Task: estimate the r2SCAN result for rhombohedral B6 Ba6 O18 Sr1 Zr1 (R-3, rhombohedral).
Answer: calculated band gap 4.69 eV